Simulation summary

| Crystal | Functional | Remark | log10 of the high-pressure-limit unimolecular rate constant k∞ in s⁻¹ at 200 °C | log10 of the high-pressure-limit unimolecular rate constant k∞ in s⁻¹ at 300 °C | log10 of the high-pressure-limit unimolecular rate constant k∞ in s⁻¹ at 400 °C |
|---|---|---|---|---|---|
| the gas-phase reaction Mo(O)HF2 → MoOF + HF | transition-state theory on ωB97M(2)//ωB97M-V | not checked against measurements; the saddle lies below the separated products; the products need a change of spin | -11.5 | -7.1 | -4.0 |
| the gas-phase reaction ZnH(OEt) → Zn + EtOH | transition-state theory on PBE0-D3(BJ) | not checked against measurements | -14.5 | -9.6 | -6.1 |
| gas-phase reaction Ti(NMe2)4 → TiH(NMe2)3 + MeN=CH2 | transition-state theory on CCSD(T)//PBE0-D3(BJ) | not checked against measurements | -8.9 | -5.0 | -2.3 |
| gas-phase reaction TiCl3(StBu) → TiCl3(SH) + Me2C=CH2 | transition-state theory on ωB97M(2)//ωB97M-V | not checked against measurements; a lower saddle may have been missed | -2.5 | 0.4 | 2.4 |
| the gas-phase reaction Li(NMe2) → LiH + MeN=CH2 | transition-state theory on PBE0-D3(BJ) | not checked against measurements; the saddle lies below the separated products | 0.1 | 3.1 | 5.2 |
| gas-phase reaction GeMe3(OtBu) → GeMe3(OH) + Me2C=CH2 | transition-state theory on PBE0-D3(BJ) | not checked against measurements | -12.4 | -7.8 | -4.6 |
| gas-phase reaction ZnCl(O2CH) → ZnHCl + CO2 | transition-state theory on ωB97M-V//PBE0-D3(BJ) | not checked against measurements | -3.3 | -0.3 | 1.8 |
| gas-phase reaction SeH(NHtBu) → Se + tBuNH2 | transition-state theory on PBE0-D3(BJ) | not checked against measurements; the products need a change of spin | -2.2 | 0.5 | 2.4 |
| gas-phase reaction SiF3(NHtBu) → SiF3(NH2) + Me2C=CH2 | transition-state theory on ωB97M(2)//PBE0-D3(BJ) | not checked against measurements | -18.1 | -12.5 | -8.6 |
| the gas-phase reaction GaMe2(OEt) → GaHMe2 + MeCHO | transition-state theory on PBE0-D3(BJ) | not checked against measurements; the saddle lies below the separated products | -1.2 | 1.3 | 3.2 |
| the gas-phase reaction InH2(NHtBu) → InH2(NH2) + Me2C=CH2 | transition-state theory on ωB97M(2)//PBE0-D3(BJ) | not checked against measurements | -18.5 | -12.9 | -8.9 |
| gas-phase reaction SiCl3(NEtMe) → SiCl3(NHMe) + C2H4 | transition-state theory on ωB97M(2)//PBE0-D3(BJ) | not checked against measurements | -20.8 | -14.8 | -10.5 |